Calculated properties

scalar-relativistic CCSD(T) run on pair of neutral Ca and Nb atoms in vacuum, zero of energy at infinitely separated atoms, lowest electronic state obtained (remark: not checked against measurements) finished: interaction energy at a separation of 0.4 Å = 2763.6 eV, interaction energy at a separation of 0.45 Å = 1973.4 eV, interaction energy at a separation of 0.5 Å = 1456.3 eV, interaction energy at a separation of 0.6 Å = 844.8 eV, interaction energy at a separation of 0.7 Å = 515.4 eV, interaction energy at a separation of 0.8 Å = 318.2 eV
r²SCAN-D4//ωB97X-D3(BJ) run on the gas-phase addition CrO2Cl2 + H2 → Cr(OH)2Cl2 (remark: not checked against measurements) finished: heat of reaction ΔH at 298 K = -160.7 kJ/mol
r²SCAN+rVV10 run on Hf0.5Zr0.5O2:Gd,Sc (P21/c monoclinic), Gd on 6.25% and Sc on 6.25% of cation sites, compensating vacancies on 3.12% of O sites, cell and ions relaxed to zero stress, single Hf14Zr14Gd2Sc2O62 SQS cell (remark: not checked against measurements) finished: minimum pseudocubic lattice parameter = 5.169 Å, intermediate edge length of the pseudocubic cell = 5.194 Å, longest pseudocubic axis = 5.324 Å
r²SCAN+rVV10 on rescaled rev-vdW-DF2 geometries run on Ni-terminated δ-Ni2Si(100) with Sn substituted for one first-layer Ni atom, indices refer to a cell with b < a < c (remark: the same calculation in rev-vdW-DF2 missed its lab check on pure metals; the clean slab may be magnetic) finished: substitution energy (Sn taken from solid α-Sn, Ni returned to ferromagnetic solid Ni) = -0.58 eV
HSE06 run on La substituting for Hf in a Pt(111)/monoclinic HfO2(010)/Pt(111) stack, site 2.3 Å from the electrode's outer plane (interface 1), 7 O neighbours, 9.4×10¹³ /cm² (remark: one site in one model; includes another atom's leaving its site; run without spin) finished: electron transfer to the electrode from the defect (QTAIM/Bader), number of electrons = -0.54, Bader charge of the La atom = 2.09 e
DD-PBE0 on r²SCAN geometries run on additional Sb atom in organosilicate glass (SiCOH) with a 25% fraction of CH2 bridging groups, cell average, taking the minimum-energy configuration from each cell (remark: not checked against measurements; the glass is a bond-switching model) finished: ε(3+/2+) − Ev = 1.20 eV, ε(2+/+) − Ev = 1.60 eV, ε(+/0) − Ev = 3.74 eV, ε(0/-) − Ev = 6.13 eV
HSE06 on r²SCAN geometries run on amorphous InGaZnO4 of low density (4.75 g/cm³), O atom (bonded to 1 In, 1 Ga and 1 Zn at 1.85 to 2.11 Å), defect-free, quenched sample 4 (remark: such values missed their lab check; a learned potential made the glass) finished: oxygen-17 quadrupolar coupling C_Q = 3.22 MHz
r²SCAN+rVV10 run on tetragonal (P42/nmc) ZrO2 with Y on 12.5% of the cation sites and compensating vacancies on 3.12% of the O sites, with the dopants filling adjacent cation planes in turn, normal to the polar phase's b axis, stress-free, Zr28Y4O62 cell (remark: this method missed its lab check; the polar phase is strongly distorted) finished: energy relative to the polar o-phase (Pca2_1) = -20.1 meV per formula unit
ωB97M-V with measured sublimation enthalpies run on Mo(s) formation from MoO2Br2(g) and 3 CH3CH(CH3)OH(g) with 3 CH3C(CH3)O(g), 2 HBr(g) and 2 H2O(g) as by-products (remark: this method missed its lab check) finished: ΔHr at 298 K = 0.71 eV
HSE06-D3//r²SCAN+rVV10 run on (3-aminopropyl)triethoxysilane adsorbed on amorphous SiO2 with 4.1 F per nm², 0.69 intact molecules per nm² (remark: not checked against measurements; one small patch, and a learned potential made the glass; the surface is metastable, as it has a lower form) finished: adsorption energy E_ads (negative = exothermic) = -1.38 eV
r²SCAN+rVV10 run on TMG on clean Pt(111), coverage 0.94 per nm², reacted: split into GaCH3 (on Pt) and 2 × CH3 (on Pt), 2 Ga-C bonds opened finished: total Bader charge on the initial adsorbate atoms = 0.68 e, ΔWF on adsorption = -0.99 eV
B2GP-PLYP-D3(BJ)//ωB97X-D3(BJ) run on the gas-phase dissociative ionization e⁻ + Cr(PF3)2 → Cr(PF3)⁺ + PF3 + 2 e⁻ (remark: not checked against measurements; spin-contaminated) finished: thermodynamic threshold (T = 0 K) = 6.17 eV
ωB97M-V//ωB97X-D3(BJ) run on gaseous InCl2(NiPr2), name: dichloro(diisopropylamido)indium finished: N 2p character of the orbital vacated on vertical ionization = 72 %, C 2p character of the orbital vacated on vertical ionization = 12 %, H 1s character of the orbital vacated on vertical ionization = 4 %, root-mean-square (RMS) radius of the orbital from which the electron is removed in vertical ionization = 1.6 Å
scalar-relativistic r²SCAN run on an isolated pair of neutral C and Au atoms, lowest electronic state found, spin-unrestricted finished: ⟨S²⟩ at 1.1 Å = 0.75, ⟨S²⟩ at 1.2 Å = 0.75, ⟨S²⟩ at 1.3 Å = 0.76, ⟨S²⟩ at 1.4 Å = 0.76, ⟨S²⟩ at 1.5 Å = 0.76, ⟨S²⟩ at 1.6 Å = 0.76
PBEsol on HSE06 geometries run on α-Al2O3 (space group R-3c), aluminum-site zinc, charge +1, spin 1, about C3 symmetry, nucleus: Al with 6 O at 1.84 to 1.98 Å, 1.9 Å from the atom with the most spin, mean of 3 alike (remark: the sign means little, as η is near 1) finished: quadrupole coupling constant CQ(²⁷Al) = -1.87 MHz
PBEsol on r²SCAN geometries run on substitutional Zn on the W site in amorphous WN, site-averaged (remark: not checked against measurements; a learned potential made the glass) finished: substitutional formation energy referenced to bulk Zn and bulk W = 1.25 eV
HSE06 run on m-HfO2, carbon–silicon defect pair (C(O)–Si(Hf)), charge +1, spin 1/2, on the O site with 4 Hf at a mean 2.20 Å, about C1 symmetry, nucleus: Hf with 7 O at 2.02 to 2.30 Å, 3.19 Å from the atom with the most spin (remark: this charge is never the stable one) finished: Voronoi spin population of the atom = 0.006 electrons, p contribution to the site's PAW-sphere spin magnetisation = 0.001 electrons, d contribution to the site's PAW-sphere spin magnetisation = 0.005 electrons
r2SCAN run on near-interfacial O_i defect in an a-HfO2/a-InGaZn4O7 stack, 2.8 Å into the amorphous InGaZn4O7 from interface 1, bonded to 1 In + 1 O + 1 Zn at charge +1, bonded to 1 Ga + 3 Zn at charge -2 (remark: one site in one model; the defect moves or rebonds away from this site; its depth differs with its charge; the same calculation in HSE06 missed its lab check) finished: effective electron correlation energy, U_eff, of the defect in charge state 0 = 0.87 eV, effective electron correlation energy, U_eff, of the defect in charge state -1 = -0.19 eV
PBEsol ΔSCF on HSE06 geometries run on nitrided SiO2 on the polar faces of 4H-SiC, O atom (bonded to 2 Si at 1.66 Å with an angle of 118°; 2.6 Å from the defect's centre; 0.9 Å into the amorphous SiO2 from the interface at the Si face (0001) of 4H-SiC) at an O vacancy (charge 0; 0.9 Å into the amorphous SiO2 from the interface at the Si face (0001) of 4H-SiC) in a stack (remark: atoms' shifts narrowly missed their lab check; one small model of the interface) finished: O 1s binding energy shift relative to the average inside the defect-free amorphous SiO2 = -0.92 eV, initial-state contribution to the O 1s core-level shift relative to the mean line position inside defect-free amorphous SiO2 = 0.14 eV, total minus initial-state O 1s BE shift, both measured from the mean line inside the amorphous SiO2 with the defect absent = -1.06 eV
r2SCAN run on WSi2 (space group I4/mmm), As_Si at the (110) stacking fault, fault vector 1/4[1-11] finished: Bader charge of As at the site nearest the fault plane = -0.56 e, nearest-neighbor distance of As on the site nearest the fault plane = 2.594 Å, net atomic charge of As from Bader analysis, far from the fault = -0.55 e, As nearest-neighbour distance far from the fault plane = 2.612 Å, relaxation volume at a bulk-like site far from the fault plane = 2.9 Å3
r²SCAN ΔSCF on r²SCAN+rVV10 geometries run on clean (100)-oriented TiN surface, C atom (in C2H6N; bonded to 3 H and N; one of 2 alike) of the adsorbed product of the step SiMe2(NMe2)2 → SiMe2(NMe2)* + NMe2*, adsorbate coverage of 0.86 per nm² (remark: not checked against measurements; the product may have lower forms; the hole is probably overscreened in this small cell) finished: ΔBE(C 1s) vs. C bonded to 3 H and N in Me2Si(NMe2)2(g) after adding Φ of the adsorbate-free surface = -2.15 eV, final-state (screening) part of the C 1s shift (relative to C bonded to 3 H and N in gaseous SiMe2(NMe2)2, after adding the adsorbate-free surface's work function) = -2.06 eV
harmonic transition-state theory on rev-vdW-DF2 run on surface reaction CH3C(CH)(O)C(CH)CH2_ads → CH3C(O)C(CH)CH2_ads + CH_ads over Ru(10-11) (remark: this method missed its lab check on barriers) finished: lg(k_fwd/s⁻¹) at 200 °C = 8.4, lg(k_fwd/s⁻¹) at 300 °C = 9.3, lg(k_fwd/s⁻¹) at 400 °C = 9.9, log10 kb (s⁻¹ per site, unit coverages) at 300 °C = -5.2
r²SCAN+rVV10 run on a shorted capacitor of wurtzite ZnO (0001) between Pd(111) electrodes, 8 cation planes thick, fcc Pd strained to fit the film, abrupt single-domain model, at the interface that the polarization points toward (remark: not checked against measurements) finished: Zn(film)–Pd(electrode) contacts per unit interface area = 25.9 per nm², shortest Zn(film)–Pd(electrode) distance = 2.51 Å, ⟨d⟩ of Zn(film)–Pd(electrode) contacts = 2.67 Å
HSE06 on r²SCAN geometries run on a-InGaZnO (In:Ga:Zn = 1:3:2), Zn atom (neighbours O at 1.92, 1.92 and 1.97 Å; H at 1.80 and 1.92 Å; nearest metal Zn at 2.94 Å; 1.8 Å from the defect) at an O vacancy holding two H (charge +1; as two H on metals; the missing O was bonded to 1 In, 1 Ga and 2 Zn; nearest metals Ga at 1.7 Å, Zn at 1.9 Å, Zn at 2.3 Å, In at 2.8 Å and Zn at 3.5 Å) (remark: a learned potential made the glass; this form is never the stable one in HSE06) finished: spin-up minus spin-down s-electron count in the atomic PAW sphere = -0.002 electrons, p spin population ρp inside the atom's PAW sphere = 0.016 electrons, l = 2 spin population in the atom's PAW augmentation sphere = 0.041 electrons